formula & symmetry & system & functional & remark & result \\
\hline
a-InGaZnO (In:Ga:Zn = 10:1:1) & - & O atom (bonded to 3 In; 3.07 Å from the defect) at an O vacancy holding one H (charge -1; as H on metal; the missing O was bonded to 3 In; nearest metals In at 1.8 Å, In at 2.2 Å, In at 2.2 Å, In at 2.9 Å and In at 3.6 Å) & LAK on r2SCAN geometries & such values missed their lab check; a learned potential made the glass; it may ionize in a larger cell; metals trap two of the electrons, and in HSE06 such forms are almost never as stable as charge +1 & NQCC C_Q for ¹⁷O 3.50 MHz \\
Bi$_{3}$SbTe$_{6}$ & R-3m & $\mathrm{Pt_{i}}$ center, an ordered alloy, with the pure elements as reservoirs & rev-vdW-DF2 with HSE06 band edges & a lower state may be missing; not checked against measurements & defect formation energy E^f for a mid-gap Fermi level 0.73 eV; q minimizing the formation energy E$_{f}$(q) at E$_{F}$ = E$_{g}$/2 above the VBM 0.00 e \\
ordered Mg$_{0.125}$Zn$_{0.875}$Se & F-43m & $\mathrm{Si_{Mg}}$ center, an ordered alloy & r2SCAN & this charge state isn't settled & nearest-neighbour Si–Se distance, charge state +2 2.32 Å; distance of the Si atom from the lattice site, charge +2 0.01 Å; nearest-neighbour Si–Se distance, charge state +1 2.42 Å; distance of the Si atom from the lattice site, charge +1 0.13 Å; nearest-neighbour Si–Se distance, charge state 0 2.43 Å; distance of the Si atom from the lattice site, charge 0 1.56 Å \\
low-cristobalite SiO$_{2}$(101) carrying 4.9 single silanol (≡Si–OH) sites per nm² & - & etch step (*O)ZrF3 + HCl(g) → *OH + ZrClF3(g) (HCl breaking the last Zr-O back bond; once the site has reacted with 2 HF; Zr in place of the reacting Si atom; the site also has a dative bond to *OH), 1.63 nm² cell & r2SCAN+rVV10 & - & calculated thin-slab bandgap (before the etch step, surface states included) 6.35 eV; calculated band gap E$_{g}$ of the thin slab after reaction (surface states included, any gas-phase product removed) 6.57 eV \\
boundary diffusion of Ca in fcc Rh along the Σ11 (113)[1-10] symmetric tilt boundary & - & - & r2SCAN & this method missed its lab check & E$_{seg}$ relative to the most stable bulk Rh site (negative = bound) -0.66 eV \\
elementary step Ru(acac)3* → Ru(acac)2* + acac* on Ru(10-15) with 4.1 CH$_{3}$ nm⁻² preadsorbed & - & 1.69 nm² cell, acac: acetylacetonate & harmonic transition-state theory on RPBE//rev-vdW-DF2 & any barrier to entering the layer is left out; may be too fast, as any rise to the separated fragments isn't counted & log10(reaction probability per collision from the gas) at 300 °C, site blocking by the layer ignored -35.0 \\
gas-phase ligand exchange PtH2(MeCp)(CH3) + AlH3 → PtH3(MeCp) + AlH2(CH3) & - & - & ωB97M-V//ωB97X-D3(BJ) & not checked against measurements; part of the path wasn't followed, so the barrier may be higher & singlet TS enthalpy at 298 K with respect to the isolated reactants (step 1 of 2) 25.8 kJ/mol \\
Pt adsorbed on free-standing monolayer 1T-ZrS$_{2}$ & - & - & r2SCAN+rVV10 & at one charge the adatom has sunk in, nearly as a split interstitial; such values missed their lab check & (2+/0) charge transition level above the VBM 0.08 eV; (2+/0) charge transition level below the CBM 1.46 eV; vacuum-aligned ε(+2/0) -6.72 eV \\
antipolar Pbca Hf$_{0.5}$Zr$_{0.5}$O$_{2}$ (100) slab in vacuum (6 cation layers) & - & indexed on a 10.0 × 5.2 × 5.1 Å cell, Hf and Zr in alternate planes, with 1 × (O replaced by 2 Cl) on each face per 27 Å² cell & r2SCAN+rVV10 & not checked against measurements & interlayer relaxation between cation layers 1 and 2 relative to the bulk (numbered from the surface, averaged over both faces) 0.7 %; interlayer relaxation between cation layers 2 and 3 relative to the bulk (numbered from the surface, averaged over both faces) 0.1 %; interlayer relaxation between cation layers 3 and 4 relative to the bulk (numbered from the surface, averaged over both faces) 0.1 % \\
aluminum nitride & - & $\mathrm{Sc_{Al}}$–$\mathrm{Zr_{Al}}$ pair, charge 0, spin 1/2, about C1 symmetry, nucleus: Zr with 4 N at 2.04 to 2.12 Å, part of the defect and with the most spin & HSE06 & hardly checked against measurements for such a metal; much of the isotropic part may be the PAW potential's error; the isotropic part is numerically unsure by about 3 MHz; the orbital term is left out, and may be large; the isotropic part lacks core polarization & isotropic component of the ⁹¹Zr hyperfine tensor -37.0 MHz \\
gaseous Y(allyl)3⁻ & - & doublet, anion of: tris(allyl)yttrium & ωB97X-D3(BJ) & - & Hirshfeld charge on Y 0.44 e; least positive Hirshfeld charge on one allyl ligand -0.53 e; most positive Hirshfeld charge on one allyl ligand -0.43 e; Hirshfeld ρ$_{s}$(Y) 0.40; lowest Hirshfeld spin population on one allyl ligand 0.10; highest Hirshfeld spin population on one allyl ligand 0.29 \\
low-density amorphous InGaZnO$_{4}$ (4.75 g/cm³) with one O atom replaced by Cl & - & Fermi level at the conduction band minimum, against ½Cl2 and ½O2 & HISS & a learned potential made the glass; not checked against measurements & formation energy standard deviation among defect sites, charge +1 0.39 eV \\
gallium dangling bond back-bonded to three As atoms with an Cl atom added, near the interface of Al$_{2}$O$_{3}$ on In$_{0.5}$Ga$_{0.5}$As(110) & - & 1.1 Å into the In0.5Ga0.5As from interface 1, the upper (110) face of In0.5Ga0.5As against Al2O3 & r2SCAN & one site in one model; the site was built around H, so may be tight; a lower structure may be missing; the passivant also bonds to other atoms; not checked against measurements & energy released on binding a free Cl atom, with the defect in charge state 0 both before and after 3.83 eV; Cl BE w.r.t. isolated atom (Fermi level at In$_{0.5}$Ga$_{0.5}$As VB maximum, positive = bound) 3.10 eV; energy released on binding a free Cl atom with the Fermi level in the middle of the In$_{0.5}$Ga$_{0.5}$As band gap 3.20 eV; binding energy relative to an isolated Cl atom with the Fermi level at the conduction band minimum of In$_{0.5}$Ga$_{0.5}$As (positive = bound) 3.30 eV \\
CoCl$_{2}$(10-14) slab & - & reaction Co* + 2 Cl* + 2 N2H4(g) → Co vacancy + CoCl2(N2H4)2(g) at a top Co atom (originally bonded to 5 Cl), 1.49 nm² cell & r2SCAN+rVV10 & not checked against measurements; another spin state is close in energy & ΔE$_{rxn}$ per atom removed (overall reaction) 0.17 eV \\
bare Si(100), with buckled dimers (p(2×2)) & - & one impact of a neutral 25 eV Br atom, incident along the normal, aimed at a point 0.1 Å from the highest Si atom, on a line that passes 0.10 Å from Si at the top and 1.82 Å from Si 1.4 Å below the top, slab at 0 K, depths below the host's highest atom, negative above it & r2SCAN molecular dynamics & one trajectory, not a mean & projectile KE after 66.2 fs 4.86 eV; projectile KE after 102.8 fs 4.10 eV; projectile KE after 210.7 fs 0.47 eV; projectile KE after 314 fs 1.34 eV; projectile KE after 395 fs 0.55 eV \\
Ge(110), with one H on each top Ge atom & - & etch step (*Ge)(*GeH)GeF2 + H2O(g) → (*Ge)GeF2(OH) + *GeH2 (H2O breaking the Ge-Ge chain bond; once the site has reacted with 1 HF), 1.36 nm² cell & RPBE//r2SCAN+rVV10 & r2SCAN+rVV10 missed its lab check on barriers & activation energy from the adsorbed state 1.77 eV; transition-state energy minus the sum of the isolated reactant energies 1.73 eV; activation energy of the reverse reaction 0.73 eV \\
bixbyite yttrium(III) oxide & - & $\mathrm{Ge_{Y}}$–$\mathrm{H_{i}}$ pair, charge 0, C1 symmetry, local vibrational mode: the highest of 3, mainly a stretch of O-H & PBEsol at r2SCAN's lattice & rough, as the stretch pulls hard on its neighbours & harmonic wavenumber 2911 1/cm \\
production of NH$_{2}$⁻ plus TaCl$_{4}$ by dissociative attachment of a free electron to vapor-phase TaCl$_{4}$(NH$_{2}$) & - & - & CCSD(T)//ωB97X-D3(BJ) & not checked against measurements & thermochemical reaction threshold ΔE(0 K) 2.95 eV \\
clean β-Mo$_{2}$N-structure W$_{2}$N(001), tetragonal phase & - & ordered monolayer of the amine C18H39N (R-NH2 → RNH2*, R = octadecyl), 3.64 molecules per nm², 2 per cell & optB88-vdW on rev-vdW-DF2 geometries & this kind of calculation missed its lab check; such changes were mostly too negative; noisy by about 0.05 eV & change in work function after coating (Δφ) -2.17 eV \\
amorphous In-Ga-Zn oxide (In:Ga:Zn = 1:3:6) & - & O atom (bonded to 3 Zn at 1.86 to 1.93 Å), defect-free, quenched sample 8 & HSE06 on r2SCAN geometries & such values missed their lab check; a learned potential made the glass & NQCC C_Q for ¹⁷O 4.42 MHz \\
graphene-supported single Bi adatom & - & - & rev-vdW-DF2 & the same calculation in r2SCAN+rVV10 missed its lab check on metal adatoms & adatom adsorption energy, E$_{ads}$ = E(slab+atom) − E(slab) − E(atom) -0.186 eV \\
amorphous In-Ga-Zn oxide (In:Ga:Zn = 1:4:1) & - & O atom (bonded to 1 In, 1 Ga and 1 Zn; 3.75 Å from the defect) at an O vacancy (charge 0; the missing O was bonded to 1 In, 1 Ga and 2 Zn; nearest metals Zn at 1.7 Å, In at 1.7 Å, Zn at 1.8 Å, Ga at 2.4 Å and Ga at 3.6 Å) & HSE06 on r2SCAN geometries & such values missed their lab check; a learned potential made the glass & NQCC C_Q for ¹⁷O 5.75 MHz \\
β-Si$_{3}$N$_{4}$(0001) with surface group densities of 6.0 nm⁻² for NH$_{2}$ and 6.0 nm⁻² for NH & - & etch step (*N)2(*NH)Hf(NH2) + HF(g) → (*N)2(*NH)HfF + NH3(g) (HF replacing NH2; Hf in place of the reacting Si atom; the site also has a dative bond to *NH), 1.50 nm² cell & HSE06-D3(BJ)//r2SCAN+rVV10 & not checked against measurements & relative energy of the separated products (separated reactants = 0) -1.30 eV; ΔE$_{rxn}$ from isolated reactants to adsorbed products (before desorption) -1.77 eV; desorption energy of the gas-phase product 0.47 eV \\
O$_{3}$(ads) → O$_{2}$(ads) + O(ads) on Ir(111) at a CO precoverage of 7.8 nm⁻² & - & 1.03 nm² cell & harmonic transition-state theory on RPBE//rev-vdW-DF2 & the layer rearranges into a higher form than its reference, and a lower one may exist; no saddle, as the path falls straight to the products & log10(k$_{rev}$/s⁻¹) at 300 °C, per site at unit coverages -3.5; log10(reaction probability per collision from the gas) at 300 °C, site blocking by the layer ignored 0.0 \\
bare Mo(110) & - & band of the C-H stretch of CH bonded to two C and N (2 modes per cell) at the reacting site after the step SiH3(NiPr2) → SiH3* + NiPr2*, 1.1 nm² cell & rev-vdW-DF2 & such values missed their lab check in r2SCAN+rVV10; the product may have lower forms & intensity-weighted band centre (harmonic) 2595 1/cm \\
free-standing wurtzite (P6_3mc) GaN(0001) slab with 6 cation layers & - & 2×2 cell, with 4 × (Cl⁻ added on the positive face and H⁺ added on the negative face) per 35 Å² cell & LDA on r2SCAN+rVV10 geometries & not checked against measurements; the relaxation didn't fully converge; unsure, as the film's gap is nearly or fully closed in r2SCAN+rVV10; sensitive to the arrangement of H & difference in vacuum energy level, positively poled face minus negatively poled face 4.58 eV \\
(001)-oriented polar orthorhombic HfO$_{2}$ (space group Pca2_1) between short-circuited titanium-terminated TiN(111) electrodes & - & 8 cation planes thick, rock-salt TiN strained to fit the film, abrupt single-domain model, polarization counted from cubic fluorite, with 1 O added for each outermost cation at its top interface, polarized toward the top interface & LDA on r2SCAN+rVV10 geometries & the same calculation in HSE06 missed its lab check & electron Schottky barrier height with polarization pointing away from the interface 0.87 eV; conduction-band offset from the electrode Fermi level (P toward the interface) 0.70 eV; Schottky barrier for holes Φ$_{Bp}$ (P away from the contact) 3.42 eV; p-type SBH (polarization into the interface) 3.60 eV \\
amorphous HfO2 with 6.7 F per nm² & - & ligand transfer F* + SiCl(CH3)3 → Cl* + SiF(CH3)3, which hands Cl to a top Hf atom (originally bonded to 5 F and 1 O), 1.19 nm² cell & r2SCAN+rVV10 & one patch of a glass that a learned potential made; the surface is metastable, as it has a lower form & ZPE(TS) − ZPE(adsorbed state) -0.02 eV; ZPE correction to E$_{TS}$ (referenced to separated reactants) -0.01 eV; zero-point energy correction to the pre-reaction adsorption energy 0.01 eV; reaction ZPE change, ΔZPE_rxn (separated products minus separated reactants) 0.01 eV \\
In$_{2}$O$_{3}$ (amorphous) & - & O atom (bonded to 4 In; 3.32 Å from the defect) at two interstitial H from a split H2 (charge 0; as one H on metal and a hydroxyl; the metals nearest to either H are In at 1.9 Å, In at 2.1 Å, In at 2.6 Å, In at 2.6 Å and In at 3.1 Å) & HSE06 on r2SCAN geometries & such values missed their lab check; a learned potential made the glass; includes a lasting rearrangement of the glass; the sign means little, as η is near 1 & NQCC C_Q for ¹⁷O 1.87 MHz \\
gaseous Nb(NtBu)Cl & - & name: (tert-butylimido)chloroniobium & binary-encounter-Bethe (BEB) theory on G0W0 levels//ωB97X-D3(BJ) & not checked against measurements & maximum total electron-impact ionization cross section 23.7 Å²; electron energy at the peak of the ionisation cross section 69 eV \\
In-Ga-O in the amorphous phase (In:Ga at. ratio 1:1) & - & Ga atom (bonded to 5 O; 3.27 Å from the defect) at an O vacancy (charge +2; the missing O was bonded to 3 In and 1 Ga; nearest metals In at 2.0 Å, In at 2.1 Å, Ga at 2.3 Å, In at 2.5 Å and Ga at 3.3 Å) & r2SCAN & not checked against measurements; a learned potential made the glass; without the cell's charged background, about 0.2 eV higher per unit of positive charge; with the core hole its sign may differ & Ga 1s BE shift (initial state only) vs. mean Ga BE of the defect-free film -0.24 eV; change in the atom's initial-state Ga 1s binding energy on introducing the defect 0.17 eV \\
bilayer heterojunction with a PtSe$_{2}$ top layer and a polar CuBiP$_{2}$S$_{6}$ bottom layer & - & √3×√3 on 1×1 cells, rotated by 30°, the polar layer strained to fit, the polar layer's dipole towards PtSe2, which lies on its side with the Cu & r2SCAN+rVV10 & not checked against measurements & PtSe$_{2}$ VBM with respect to the vacuum level below the polar layer -6.133 eV; E$_{C}$ of PtSe$_{2}$ relative to E$_{vac}$ on the polar-layer side of the stack -4.638 eV \\